* a-InGaZnO (In:Ga:Zn = 1:3:6), Zn atom (neighbours O at 1.90, 1.94, 2.02 and 2.04 Å; nearest metal Ga at 2.88 Å; 4.12 Å from the defect) at interstitial H (charge 0; as H on metal; nearest metals Zn at 1.7 Å, In at 2.3 Å, Zn at 2.5 Å, Ga at 2.6 Å and Ga at 3.2 Å): r2SCAN (remark: a learned potential made the glass; the structure isn't a minimum in HSE06; the isotropic part lacks core polarization; this form is never the stable one in HSE06) isotropic ⁶⁷Zn hyperfine coupling constant 1.1 MHz, smallest-magnitude principal value of the ⁶⁷Zn hyperfine tensor 0.0 MHz, ⁶⁷Zn hyperfine coupling Ayy (intermediate-magnitude principal value) -3.5 MHz, largest-magnitude principal component of the zinc-67 hyperfine interaction 6.7 MHz
* non-crystalline In-Zn oxide of metal composition In:Zn = 1:3, Zn atom (neighbours O at 2.01, 2.02, 2.02 and 2.11 Å; H at 1.80 Å; nearest metal Zn at 2.77 Å; 1.8 Å from the defect) at interstitial H (charge 0; as H on metal; nearest metals Zn at 1.8 Å, Zn at 1.8 Å, Zn at 2.4 Å, Zn at 3.0 Å and Zn at 3.1 Å): r2SCAN (remark: a learned potential made the glass; the structure isn't a minimum in HSE06; the isotropic part lacks core polarization; this form is never the stable one in HSE06) isotropic ⁶⁷Zn hyperfine coupling constant -15.3 MHz, smallest-magnitude principal value of the ⁶⁷Zn hyperfine tensor -2.0 MHz, ⁶⁷Zn hyperfine coupling Ayy (intermediate-magnitude principal value) -17.0 MHz, largest-magnitude principal component of the zinc-67 hyperfine interaction -26.8 MHz
* InGaZnO4 in a low-density amorphous state at 5.24 g/cm³, Zn atom (neighbours O at 1.87, 1.91 and 1.93 Å; nearest metal Ga at 3.16 Å; 2.49 Å from the defect) at interstitial H (charge 0; as H on metal; nearest metals Zn at 1.7 Å, In at 2.2 Å, Zn at 2.5 Å, Ga at 2.8 Å and In at 3.1 Å): LAK on r²SCAN geometries (remark: a learned potential made the glass; the structure isn't a minimum in HSE06; the isotropic part lacks core polarization; this form is never the stable one in HSE06) isotropic ⁶⁷Zn hyperfine coupling constant -8.0 MHz, smallest-magnitude principal value of the ⁶⁷Zn hyperfine tensor -7.3 MHz, ⁶⁷Zn hyperfine coupling Ayy (intermediate-magnitude principal value) -8.0 MHz, largest-magnitude principal component of the zinc-67 hyperfine interaction -8.6 MHz
* non-crystalline Ga-Zn oxide of metal composition Ga:Zn = 1:5, Zn atom (neighbours O at 1.89, 1.89, 1.97 and 2.27 Å; nearest metal Zn at 2.52 Å; 2.69 Å from the defect) at an O vacancy (charge +1; the missing O was bonded to 1 Ga and 3 Zn; nearest metals Ga at 1.7 Å, Zn at 1.9 Å, Zn at 2.2 Å, Zn at 2.7 Å and Zn at 3.3 Å): HSE06 on r²SCAN geometries (remark: not checked against measurements; a learned potential made the glass; the structure isn't a minimum in HSE06; the isotropic part lacks core polarization; this form is never the stable one in HSE06) isotropic ⁶⁷Zn hyperfine coupling constant -6.2 MHz, smallest-magnitude principal value of the ⁶⁷Zn hyperfine tensor -5.7 MHz, ⁶⁷Zn hyperfine coupling Ayy (intermediate-magnitude principal value) -6.2 MHz, largest-magnitude principal component of the zinc-67 hyperfine interaction -6.6 MHz
* non-crystalline Ga-Zn oxide of metal composition Ga:Zn = 1:1, Zn atom (neighbours O at 1.91, 1.96 and 1.97 Å; nearest metal Zn at 2.85 Å; 2.38 Å from the defect) at an O vacancy holding one H (charge 0; as H on metal; the missing O was bonded to 1 Ga and 3 Zn; nearest metals Ga at 1.9 Å, Zn at 2.4 Å, Zn at 2.6 Å, Ga at 2.8 Å and Zn at 2.9 Å): HSE06 on r²SCAN geometries (remark: not checked against measurements; a learned potential made the glass; the isotropic part lacks core polarization; this form is never the stable one in HSE06) isotropic ⁶⁷Zn hyperfine coupling constant 144 MHz, smallest-magnitude principal value of the ⁶⁷Zn hyperfine tensor 135 MHz, ⁶⁷Zn hyperfine coupling Ayy (intermediate-magnitude principal value) 138 MHz, largest-magnitude principal component of the zinc-67 hyperfine interaction 160 MHz
* non-crystalline In-Zn oxide of metal composition In:Zn = 2:1, Zn atom (neighbours O at 1.92, 1.97 and 2.07 Å; nearest metal Zn at 2.70 Å; 1.84 Å from the defect) at an O vacancy (charge +1; the missing O was bonded to 1 In and 2 Zn; nearest metals Zn at 1.8 Å, In at 2.1 Å, Zn at 2.5 Å, In at 3.5 Å and In at 3.5 Å): LAK on r²SCAN geometries (remark: not checked against measurements; a learned potential made the glass; the isotropic part lacks core polarization; this form is never the stable one in HSE06) isotropic ⁶⁷Zn hyperfine coupling constant 176 MHz, smallest-magnitude principal value of the ⁶⁷Zn hyperfine tensor 163 MHz, ⁶⁷Zn hyperfine coupling Ayy (intermediate-magnitude principal value) 168 MHz, largest-magnitude principal component of the zinc-67 hyperfine interaction 197 MHz
* a-InGaZnO (In:Ga:Zn = 1:1:4), Zn atom (neighbours O at 1.84, 1.98 and 2.02 Å; nearest metal Ga at 2.76 Å; 1.71 Å from the defect) at an O vacancy (charge +1; the missing O was bonded to 1 Ga and 3 Zn; nearest metals Ga at 1.7 Å, Zn at 1.7 Å, Zn at 2.2 Å, Zn at 2.6 Å and Zn at 2.9 Å): HSE06 on r²SCAN geometries (remark: not checked against measurements; a learned potential made the glass; the isotropic part lacks core polarization; this form is never the stable one in HSE06) isotropic ⁶⁷Zn hyperfine coupling constant 13.1 MHz, smallest-magnitude principal value of the ⁶⁷Zn hyperfine tensor 2.1 MHz, ⁶⁷Zn hyperfine coupling Ayy (intermediate-magnitude principal value) 8.4 MHz, largest-magnitude principal component of the zinc-67 hyperfine interaction 28.8 MHz
* amorphous In-Ga-Zn oxide (In:Ga:Zn = 1:3:2), Zn atom (neighbours O at 1.90, 1.94 and 2.06 Å; H at 1.62 Å; nearest metal Ga at 2.99 Å; 1.62 Å from the defect) at interstitial H (charge 0; as H on metal; nearest metals Zn at 1.6 Å, In at 2.2 Å, Ga at 2.5 Å, Ga at 3.1 Å and Ga at 3.2 Å): HSE06 on r²SCAN geometries (remark: a learned potential made the glass; the structure isn't a minimum in HSE06; the isotropic part lacks core polarization; this form is never the stable one in HSE06) isotropic ⁶⁷Zn hyperfine coupling constant 24.9 MHz, smallest-magnitude principal value of the ⁶⁷Zn hyperfine tensor 17.7 MHz, ⁶⁷Zn hyperfine coupling Ayy (intermediate-magnitude principal value) 18.5 MHz, largest-magnitude principal component of the zinc-67 hyperfine interaction 38.6 MHz
* amorphous In-Ga-Zn oxide (In:Ga:Zn = 1:1:2), Zn atom (neighbours O at 1.87, 1.99, 2.02 and 2.03 Å; nearest metal Zn at 2.95 Å; 4.84 Å from the defect) at an O vacancy holding one H (charge 0; as H on metal; the missing O was bonded to 2 Ga and 1 Zn; nearest metals In at 1.9 Å, Zn at 2.2 Å, Ga at 2.7 Å, In at 3.0 Å and Ga at 3.1 Å): HSE06 on r²SCAN geometries (remark: not checked against measurements; a learned potential made the glass; it may ionize in a larger cell; the isotropic part lacks core polarization; this form is never the stable one in HSE06) isotropic ⁶⁷Zn hyperfine coupling constant 15.3 MHz, smallest-magnitude principal value of the ⁶⁷Zn hyperfine tensor 14.1 MHz, ⁶⁷Zn hyperfine coupling Ayy (intermediate-magnitude principal value) 14.6 MHz, largest-magnitude principal component of the zinc-67 hyperfine interaction 17.3 MHz
* non-crystalline Ga-Zn oxide of metal composition Ga:Zn = 1:2, Zn atom (neighbours O at 1.91, 1.94, 1.96 and 2.00 Å; H at 1.98 Å; nearest metal Zn at 2.91 Å; 1.98 Å from the defect) at interstitial H (charge 0; as H on metal; nearest metals Zn at 1.8 Å, Zn at 1.8 Å, Zn at 2.0 Å, Zn at 2.6 Å and Ga at 2.8 Å): r2SCAN (remark: a learned potential made the glass; the structure isn't a minimum in HSE06; the isotropic part lacks core polarization; this form is never the stable one in HSE06) isotropic ⁶⁷Zn hyperfine coupling constant -28.9 MHz, smallest-magnitude principal value of the ⁶⁷Zn hyperfine tensor -17.1 MHz, ⁶⁷Zn hyperfine coupling Ayy (intermediate-magnitude principal value) -33.5 MHz, largest-magnitude principal component of the zinc-67 hyperfine interaction -35.9 MHz
* amorphous In-Ga-Zn oxide (In:Ga:Zn = 1:2:1), Zn atom (neighbours O at 1.96, 2.00 and 2.09 Å; H at 1.64 Å; nearest metal Zn at 2.81 Å; 1.64 Å from the defect) at an O vacancy holding one H (charge 0; as H on metal; the missing O was bonded to 1 In and 2 Zn; nearest metals Zn at 1.8 Å, Zn at 1.8 Å, In at 2.6 Å, Ga at 3.3 Å and Ga at 3.7 Å): r2SCAN (remark: not checked against measurements; a learned potential made the glass; the isotropic part lacks core polarization; this form is never the stable one in HSE06) isotropic ⁶⁷Zn hyperfine coupling constant 47.2 MHz, smallest-magnitude principal value of the ⁶⁷Zn hyperfine tensor 45.2 MHz, ⁶⁷Zn hyperfine coupling Ayy (intermediate-magnitude principal value) 45.7 MHz, largest-magnitude principal component of the zinc-67 hyperfine interaction 50.7 MHz
* a-InGaZnO (In:Ga:Zn = 5:1:6), Zn atom (neighbours O at 1.92, 1.94 and 1.99 Å; H at 1.79 Å; nearest metal Ga at 3.06 Å; 1.79 Å from the defect) at interstitial H (charge 0; as H on metal; nearest metals Zn at 1.7 Å, Zn at 1.8 Å, Ga at 2.9 Å, In at 3.0 Å and Zn at 3.1 Å): HSE06 on r²SCAN geometries (remark: a learned potential made the glass; the structure isn't a minimum in HSE06; the isotropic part lacks core polarization; this form is never the stable one in HSE06) isotropic ⁶⁷Zn hyperfine coupling constant -63.9 MHz, smallest-magnitude principal value of the ⁶⁷Zn hyperfine tensor -50.7 MHz, ⁶⁷Zn hyperfine coupling Ayy (intermediate-magnitude principal value) -62.0 MHz, largest-magnitude principal component of the zinc-67 hyperfine interaction -79.0 MHz
* amorphous In-Ga-Zn oxide (In:Ga:Zn = 3:1:2), Zn atom (neighbours O at 1.87, 1.93 and 2.01 Å; nearest metal Zn at 3.00 Å; 2.25 Å from the defect) at an O vacancy (charge +1; the missing O was bonded to 1 In, 1 Ga and 2 Zn; nearest metals Ga at 2.0 Å, Zn at 2.1 Å, Zn at 2.3 Å, In at 2.6 Å and Ga at 3.3 Å): HSE06 on r²SCAN geometries (remark: not checked against measurements; a learned potential made the glass; the isotropic part lacks core polarization; this form is never the stable one in HSE06) isotropic ⁶⁷Zn hyperfine coupling constant 32.6 MHz, smallest-magnitude principal value of the ⁶⁷Zn hyperfine tensor 27.0 MHz, ⁶⁷Zn hyperfine coupling Ayy (intermediate-magnitude principal value) 29.0 MHz, largest-magnitude principal component of the zinc-67 hyperfine interaction 41.7 MHz
* amorphous In-Zn oxide (In:Zn = 1:5), Zn atom (neighbours O at 1.94, 1.95 and 1.95 Å; nearest metal Zn at 2.81 Å; 2.3 Å from the defect) at an O vacancy (charge +1; the missing O was bonded to 4 Zn; nearest metals Zn at 1.8 Å, Zn at 2.1 Å, Zn at 2.3 Å, Zn at 2.6 Å and Zn at 3.6 Å): r2SCAN (remark: not checked against measurements; a learned potential made the glass; it may ionize in a larger cell; the isotropic part lacks core polarization; this form is never the stable one in HSE06) isotropic ⁶⁷Zn hyperfine coupling constant 128 MHz, smallest-magnitude principal value of the ⁶⁷Zn hyperfine tensor 121 MHz, ⁶⁷Zn hyperfine coupling Ayy (intermediate-magnitude principal value) 123 MHz, largest-magnitude principal component of the zinc-67 hyperfine interaction 141 MHz
* amorphous In-Zn oxide (In:Zn = 1:2), Zn atom (neighbours O at 1.98, 2.02, 2.03 and 2.26 Å; H at 1.71 Å; nearest metal Zn at 3.05 Å; 1.71 Å from the defect) at an O vacancy holding two H (charge +1; as two H on metals; the missing O was bonded to 1 In and 3 Zn; nearest metals Zn at 1.7 Å, In at 1.9 Å, Zn at 2.2 Å, Zn at 2.7 Å and In at 3.2 Å): LAK on r²SCAN geometries (remark: a learned potential made the glass; the isotropic part lacks core polarization; this form is never the stable one in HSE06) isotropic ⁶⁷Zn hyperfine coupling constant -11.7 MHz, smallest-magnitude principal value of the ⁶⁷Zn hyperfine tensor -0.8 MHz, ⁶⁷Zn hyperfine coupling Ayy (intermediate-magnitude principal value) -14.4 MHz, largest-magnitude principal component of the zinc-67 hyperfine interaction -20.0 MHz
* amorphous Ga-Zn oxide (Ga:Zn = 5:1), Zn atom (neighbours O at 1.97, 1.97, 2.01 and 2.13 Å; H at 1.83 Å; nearest metal Ga at 2.85 Å; 1.83 Å from the defect) at interstitial H (charge 0; as H on metal; nearest metals Zn at 1.8 Å, Zn at 2.3 Å, Ga at 2.5 Å, Ga at 2.9 Å and Ga at 3.1 Å): HSE06 on r²SCAN geometries (remark: a learned potential made the glass; the isotropic part lacks core polarization; this form is never the stable one in HSE06) isotropic ⁶⁷Zn hyperfine coupling constant -28.2 MHz, smallest-magnitude principal value of the ⁶⁷Zn hyperfine tensor -14.2 MHz, ⁶⁷Zn hyperfine coupling Ayy (intermediate-magnitude principal value) -32.3 MHz, largest-magnitude principal component of the zinc-67 hyperfine interaction -38.1 MHz